Calculated properties

crystal	symmetry	system	functional	result
Ir2PdNiSi4	Pm	-	SCAN	near-Fermi-level density of states (DOS, window half-width ≈ 0.2 eV) 0.248 states/eV per atom
orthorhombic Co3 Pd1	Cmmm	-	DFT-PBEsol	near-Fermi-level density of states (DOS, window half-width ≈ 0.2 eV) 1.179 states/eV per atom; mean carrier speed at the Fermi energy 2.859 10⁵ m/s; electron spin polarization in an energy window around E_F -75.89 %; largest on-site spin moment 1.736 μ_B; direction-averaged Drude plasma frequency 6.631 eV; bulk resistivity × MFP, directional mean 5.645 10⁻¹⁶ Ω m²
Si3C2Ge	Imm2	-4.5% biaxial strain in the (001) plane	DFT (r2SCAN)	near-Fermi-level density of states (DOS, window half-width ≈ 0.2 eV) 0.131 states/eV per atom
tetragonal C2 Co6 Ge1 Zn1	P4/mmm	-0.8% biaxial strain in the (001) plane	DFT-PBE	near-Fermi-level density of states (DOS, window half-width ≈ 0.2 eV) 0.569 states/eV per atom